SrHfCu10 in P6/mmm, +1.5% biaxial strain in the (10-10) plane, other dimensions held by DFT (LDA) -> calculated band gap 0.0 eV